Computed values

magnesium dodecaboride [Fm-3m] | r2SCAN meta-GGA | energy of formation: -0.01 eV/atom; vs measured: MgB12 (phase not stated): formation enthalpy = -221.8 kJ/mol, or -0.1768 eV/atom (298 K)